Simulation summary

Crystal & Symmetry & Case & Functional & Remark & Result \\
\hline
KSr4(BO3)3 & Ama2 & holes & HSE06 + spin-orbit coupling & The holes are so heavy that they may hop rather than move in bands, which the calculation assumes & Seebeck coefficient S at T = 300 K and doping concentration 1e+18 cm⁻³ 711 uV/K; Seebeck coefficient S at T = 300 K and doping concentration 1e+19 cm⁻³ 512 uV/K; Seebeck coefficient S at T = 300 K and doping concentration 1e+20 cm⁻³ 314 uV/K; Seebeck coefficient S at T = 300 K and doping concentration 1e+21 cm⁻³ 119 uV/K \\
LiRh2Si2 & P4/mbm & holes & HSE06 + spin-orbit coupling & - & Seebeck coefficient S at T = 300 K and doping concentration 1e+18 cm⁻³ 1 uV/K; Seebeck coefficient S at T = 300 K and doping concentration 1e+19 cm⁻³ 1 uV/K; Seebeck coefficient S at T = 300 K and doping concentration 1e+20 cm⁻³ 1 uV/K; Seebeck coefficient S at T = 300 K and doping concentration 1e+21 cm⁻³ 2 uV/K \\
Sr5P3F & #193 & hole-type charge carriers & HSE06 + spin-orbit coupling & - & Seebeck coefficient S at T = 300 K and doping concentration 1e+18 cm⁻³ 323 uV/K; Seebeck coefficient S at T = 300 K and doping concentration 1e+19 cm⁻³ 145 uV/K; Seebeck coefficient S at T = 300 K and doping concentration 1e+20 cm⁻³ 41 uV/K \\
PtSnO4 & #109 & mobile electrons & HSE06 + spin-orbit coupling & - & Seebeck coefficient S at T = 300 K and doping concentration 1e+18 cm⁻³ -486 uV/K; Seebeck coefficient S at T = 300 K and doping concentration 1e+19 cm⁻³ -290 uV/K; Seebeck coefficient S at T = 300 K and doping concentration 1e+20 cm⁻³ -122 uV/K; Seebeck coefficient S at T = 300 K and doping concentration 1e+21 cm⁻³ -61 uV/K \\